Calculated properties

Task: estimate the LAK on r2SCAN geometries result for an In atom (bonded to 5 O; 2.95 Å from the defect) at an O vacancy (charge 0; the missing O was bonded to 3 In; nearest metals In at 2.0 Å, Zn at 2.2 Å, In at 2.4 Å, In at 2.5 Å and In at 2.9 Å) in amorphous InGaZnO_x (In/Ga/Zn molar ratio 5/1/3) (remark: such values missed their lab check, which had only other elements; a learned potential made the glass; the structure isn't a minimum in HSE06; it may ionize in a larger cell).
Answer: quadrupole coupling constant C_Q of ¹¹⁵In 245 MHz

Task: estimate the unimolecular rate theory on PBE0-D3(BJ) result for gaseous CH2CHNH2 (10 Pa in N₂ diluent (100 Pa)) (remark: the same calculation in ωB97M-V missed its lab check on main-group rates; faster routes may be missing).
Answer: log10 of an upper bound on the summed rates of all one-step unimolecular decomposition channels in s⁻¹ at 100 °C -34.1, log10 of an upper bound on the summed rates of all one-step unimolecular decomposition channels in s⁻¹ at 200 °C -23.4, log10 of an upper bound on the summed rates of all one-step unimolecular decomposition channels in s⁻¹ at 300 °C -16.5, log10 of an upper bound on the summed rates of all one-step unimolecular decomposition channels in s⁻¹ at 400 °C -11.6 and lower bound on decomposition temperature T_dec, defined by a total one-step unimolecular rate of 0.01 s⁻¹ 780 °C

Q: What does HSE06 ΔSCF on r2SCAN geometries give for F_{O} in IGZO (P2/m) (Ga and Zn ordered in rows, charge +1, on the O site with 1 Zn at 1.98 Å and 3 In at 2.15 to 2.17 Å, atom: In with 5 O at 2.12 to 2.21 Å and 1 F at 2.31 Å, 2.3 Å from the defect) (remark: such values missed their lab check, which had only other elements)?
A: The In 3d BE shift referenced to the same crystallographic site in the pristine host is 0.65 eV and the In 3d core-level shift with respect to the site-averaged pristine bulk value is 0.63 eV.

Q: What does rev-vdW-DF2 give for Mn adatom on a free-standing 1H-NbS₂ monolayer containing a single top-layer S vacancy (at the site where it settles coming from above) (remark: the same calculation in r2SCAN+rVV10 missed its lab check)?
A: The height above the mid-plane of the sheet is 2.06 Å.

Q: What does ωB97M-V/SMD//B3LYP-D4 give for the second intermediate in the aqueous cleavage of the Si-N bond of Si(NH2)2(OH)-NHSiH3 (a cluster model of silicon nitride) by HF with H3PO4 (3 further explicit waters, etchant at 1 mol/L, its parts already together, associative path; at this point: adduct)?
A: The Si(central)–N(leaving) Wiberg index is 0.68, the net atomic charge of the silicon centre from intrinsic atomic orbitals is 1.81 e, the leaving N atom charge (IAO) is -1.20 e and the Wiberg bond order (WBO) of the new silicon–fluorine bond is 0.51.

Q: What does r2SCAN-D4//ωB97X-D3(BJ) give for Hf(NH₂)₃ → Hf(NH₂)₂ + NH₂ (gas phase) (remark: not checked against measurements; the spin-orbit correction may lower a closed shell slightly too much)?
A: The D_0 is 4.66 eV.

Q: What does rev-vdW-DF2 give for the aminosilane (CH3)3Si-N(CH3)2 on an otherwise adsorbate-free Pd(111) facet (molecular adsorbate, areal density 0.95 nm⁻²)?
A: The d_min(N_ads-Pd_surf) is 2.32 Å.

Q: What does r2SCAN+rVV10 give for the band of the bend of OH bonded to Si (mixed with the motion of the slab's own bonds; Si-O stretch of OH bonded to Si; the higher in wavenumber of 2 such; 5 modes per cell) at the reacting site before the step O-H* + MoOCl4 → O-MoOCl3* + HCl on OH-terminated α-cristobalite SiO₂(101) with 4.9 single Si-OH groups per nm² (1.6 nm² supercell) (remark: such values missed their lab check in r2SCAN+rVV10)?
A: The harmonic vibrational frequency of the band's lowest mode is 946 cm-1, the max. harmonic freq. in the band is 981 cm-1, the harmonic wavenumber ν̃ probed by a surface-normal electric field is 953 cm-1 and the harmonic vibrational frequency (E ∥ surface) is 969 cm-1.

Q: What does optB88-vdW//r2SCAN+rVV10 give for the reaction O-H* + HfCl4 → O-HfCl3* + HCl at a full inhibitor layer of hexanethiol (bound by HexSH + OH* → C6H13S* + H2O; 4.2 per nm²) on a-HfO₂ with a surface OH coverage of 6.7 per nm² (1.19 nm² surface unit cell) (remark: not checked against measurements; from a constrained structure, not a true saddle; one patch of a glass that a learned potential made; the true top may be higher)?
A: The ΔE‡ relative to the separated reactants is 0.45 eV, the reaction barrier from the adsorbed state is 1.10 eV and the transition-state energy difference between the inhibited and uninhibited surfaces (inhibited − uninhibited, each at its best site) is 1.95 eV.

Q: What does r2SCAN + T-matrix and Boltzmann transport give for Se_{O} in rock-salt magnesium oxide (electrically neutral) (remark: this method missed its lab check)?
A: The phononic thermal conductivity at 300 K with 1 × 10¹⁷ defects per cubic centimeter is 53.7 W m-1 K-1, the 300 K lattice thermal conductivity at a defect density of 1E18 cm-3 is 53.4 W m-1 K-1, the phononic thermal conductivity at 300 K with 1 × 10¹⁹ defects per cubic centimetre is 50.4 W m-1 K-1, the k_ph (300 K, defect conc. 1e20 cm⁻³) is 37.2 W m-1 K-1 and the κ_ph (T = 300 K, n_def = 1 × 10²¹ cm⁻³) is 17.8 W m-1 K-1.

Task: estimate the r2SCAN meta-GGA result for Ta/Al(111) (fcc) with one Ta adatom per cell (surface area per cell: 111 Å²) (remark: not checked against measurements).
Answer: share of surface-reflected electrons that conserve k∥ 0.49 and electron band-switching probability on reflection 0.07

Task: estimate the ωB97M-V//ωB97X-D3(BJ) result for the gas-phase dissociative electron attachment e⁻ + AlCl(OiPr) → AlCl⁻ + OiPr (remark: not checked against measurements).
Answer: thermochemical threshold E_th(0 K) 2.65 eV

Task: estimate the HSE06 hybrid DFT result for interstitial Ta in diamond cubic Si (Fd-3m) (charge +1, spin 1, about C3v symmetry, nucleus: Si with 4 Si at 2.35 to 2.36 Å, 4.52 Å from the atom with the most spin, mean of 3 alike) (remark: the ground state is unsure; sensitive to the k-mesh).
Answer: Voronoi spin population of the atom 0.004 electrons, s-orbital spin population in the atom's PAW sphere -0.001 electrons, spin-up minus spin-down p occupation in the atom's PAW sphere -0.004 electrons and N_d↑ − N_d↓ in the atom's PAW sphere 0.002 electrons

Task: estimate the r2SCAN+rVV10//rev-vdW-DF2 result for CH3CHCH2 adsorbed on Co/Si-terminated CoSi(100) (remark: the same calculation in rev-vdW-DF2 missed its lab check on binding energies; the slab's lower magnetic state isn't used).
Answer: harmonic Gibbs free energy of adsorption at 10 Pa and 200 °C -0.16 eV, harmonic Gibbs free energy of adsorption at 10 Pa and 300 °C 0.11 eV and harmonic Gibbs free energy of adsorption at 10 Pa and 400 °C 0.36 eV

Task: estimate the HSE06 hybrid DFT result for Pt_{Zr} in monoclinic zirconia.
Answer: lowest charge state that is stable -4 e

Task: estimate the r2SCAN + SOC result for NaCl-type tin antimonide (r2SCAN lattice parameters and atomic positions) (remark: without dispersion, so weakly bound layers or chains may lie too far apart).
Answer: Sharvin conductance per unit area through the (001) plane 0.651 ×10¹⁵ S/m², Sharvin conductance per unit area through the (110) plane 0.752 ×10¹⁵ S/m² and Sharvin conductance per unit area through the (111) plane 0.804 ×10¹⁵ S/m²